DFT results

1. 4H-SiC [P6_3mc], fluorine on the carbon site (F_{C}), 4H polytype, charge +2, spin 1/2, on the quasi-cubic site of C, about Cs symmetry, nucleus: Si with 4 C at 1.88 to 1.89 Å, 3.14 Å from the atom with the most spin: r2SCAN on HSE06 geometries (remark: this charge is never the stable one; the isotropic part lacks core polarization) isotropic ²⁹Si hyperfine coupling a -106 MHz, axial ²⁹Si hyperfine coupling b (A∥ = a + 2b) -1.19 MHz